{"formula": "Pnma TiSi(001) on Pmc21 InGaN2(010) [wurtzite (10-10)]", "xc": "r²SCAN+rVV10", "remark": "this method failed a lab check: work of separation", "separation work [J/m2]": 2.23}